DFT results

## TaNb<sub>2</sub>C<sub>3</sub> (P2/m, No. 10), neutral vacancy on the tantalum sublattice, 24-atom cell, from the pure elements
r²SCAN results
formation energy: 4.6 eV

## ordered In<sub>0.5</sub>Ga<sub>0.5</sub>S (R3m, No. 160), neutral oxygen interstitial, 28-atom cell, from the pure elements
MACE-MPA-0 (machine-learned potential) results
remark: doubtful: it includes the strain energy of another functional's geometry
formation energy: -0.6 eV

## ordered Ta<sub>0.25</sub>Nb<sub>0.75</sub>N (Pmm2, No. 25), neutral antisite niobium on the tantalum sublattice, 32-atom cell, from the pure elements
PET-OMat-S (machine-learned potential) results
formation energy: 0.1 eV

## ScYN2 (P4/mmm), neutral N vacancy (next to 4 Sc and 2 Y), 32-atom cell, from the pure elements
GGA-PBEsol results
formation energy: 3.2 eV

## disodium peroxide (NaO) (P-62m, No. 189), neutral vacancy on the sodium sublattice (site 2 of 2), 36-atom cell, Na-rich
RPBE results
remark: doubtful: it includes the strain energy of another functional's geometry
formation energy: 2.1 eV

## β-titanous chloride, neutral carbon interstitial, 24-atom cell, Ti-rich
PBE+D3(BJ) results
formation energy: 3.4 eV

## Al<sub>2</sub>Ir (P4/mmm, No. 123), neutral antisite iridium on the aluminum sublattice, 24-atom cell, Ir-rich
SevenNet-0 (machine-learned potential) results
formation energy: -0.6 eV

## Ga<sub>5</sub>AlSb<sub>6</sub> (P2, No. 3), neutral vacancy on the gallium sublattice (site 3 of 3), 24-atom cell, from the pure elements
PET-OMAD-S (machine-learned potential) results
formation energy: 2.2 eV

## YSc<sub>2</sub>InN<sub>4</sub> (I-4m2, No. 119), neutral vacancy on the indium sublattice, under -0.75% of biaxial strain in the (001) plane, 40-atom cell, from the pure elements
GGA-PBEsol results
formation energy: 4.5 eV

## InGa2Al3As6 (Pm), neutral As vacancy (site 3 of 6), 24-atom cell, from the pure elements
revPBE+D3(BJ) results
remark: doubtful: it includes the strain energy of another functional's geometry
formation energy: 2.9 eV

## w-BN (P63mc), neutral Li interstitial, under +1.5% of biaxial strain in the (0001) plane, 48-atom cell, B-rich
MS2 results
remark: doubtful: it includes the strain energy of another functional's geometry
formation energy: 7.7 eV

## Sb3GaSe4Te2, neutral Te-on-Sb antisite (next to 6 Se) in a sheet, 20-atom cell, from the pure elements
r²SCAN results
formation energy: 1.3 eV

## Ta4C3 (R3m), neutral C vacancy (site 3 of 3), 28-atom cell, C-rich
GGA-PBEsol results
formation energy: 0.8 eV

## KCd<sub>4</sub>P<sub>3</sub> (R-3m, No. 166), neutral vacancy on the phosphorus sublattice (4-fold site), under -3% of biaxial strain in the (0001) plane, 32-atom cell, from the pure elements
GGA-PBE results
remark: doubtful: it includes the strain energy of another functional's geometry
formation energy: 1.1 eV

## B1 cadmium monoxide, neutral vacancy on the cadmium sublattice, 32-atom cell, O-rich
r2SCAN+D4 results
remark: doubtful: it includes the strain energy of another functional's geometry
formation energy: 2.1 eV

## NbW<sub>3</sub>S<sub>5</sub>Se<sub>3</sub> (Cm, No. 8), neutral vacancy on the tungsten sublattice (next to 5 S and 1 Se), 24-atom cell, from the pure elements
rev-vdW-DF2 results
remark: doubtful: it includes the strain energy of another functional's geometry
formation energy: 5.4 eV